Relaxed structures from a DFT study of the gas-phase protolysis Pt(CH3)(cod)Cl + HCl → Pt(cod)Cl2 + CH4; cod: 1,5-cyclooctadiene

They can include metastable forms and fragments. Learned potentials proposed many of the starting structures.

A free molecule (8 C, 2 Cl, 12 H and 1 Pt atoms, singlet), relaxed in ωB97X-D3(BJ):
23
pbc="F F F"
Pt -0.203 1.252 -1.119
C 1.271 -0.306 -1.017
H 1.925 -0.122 -1.876
C 1.441 0.536 0.088
H 2.202 1.317 -0.011
C 0.993 0.194 1.502
H 1.717 0.619 2.212
H 1.032 -0.896 1.644
C -0.408 0.745 1.82
H -0.87 0.189 2.655
H -0.318 1.789 2.156
C -1.342 0.741 0.629
H -2.146 1.483 0.658
C -1.481 -0.292 -0.307
H -2.373 -0.255 -0.94
C -0.76 -1.629 -0.219
H -0.583 -1.881 0.837
H -1.426 -2.413 -0.609
C 0.553 -1.639 -1.02
H 0.334 -1.885 -2.07
H 1.234 -2.428 -0.653
Cl -2.003 2.436 -1.892
Cl 1.21 2.446 -2.467

The reactants' complex (9 C, 2 Cl, 16 H and 1 Pt atoms, singlet), relaxed in ωB97X-D3(BJ):
28
pbc="F F F"
Pt -0.267 0.826 -0.797
C 0.252 2.794 -0.927
H 0.396 3.053 -1.987
H -0.58 3.404 -0.539
H 1.168 3.042 -0.367
C 0.607 0.714 1.12
H 0.71 1.742 1.485
C 1.549 0.28 0.165
H 2.3 1.015 -0.147
C 1.925 -1.18 -0.064
H 2.989 -1.228 -0.341
H 1.838 -1.73 0.884
C 1.095 -1.854 -1.171
H 1.146 -2.953 -1.071
H 1.541 -1.614 -2.148
C -0.352 -1.409 -1.219
H -0.824 -1.426 -2.207
C -1.174 -1.19 -0.138
H -2.236 -1.022 -0.345
C -0.793 -1.43 1.311
H -0.075 -2.261 1.37
H -1.69 -1.764 1.853
C -0.24 -0.172 2.008
H 0.338 -0.453 2.907
H -1.085 0.441 2.356
Cl -1.958 1.239 -2.338
Cl -3.516 1.581 0.784
H -3.064 1.555 -0.438
